First-principles data

HSE run on monoclinic hafnium dioxide, F_{O} defect, oxygen site having 3 hafnium neighbours, mean distance 2.08 Å, excess of spin-up over spin-down worth 0 μB at charge +1 and 1 μB at charge 0 (remark: such energies were too low in their lab check) finished: vertical photoionization energy (electron release from charge 0) = 1.20 eV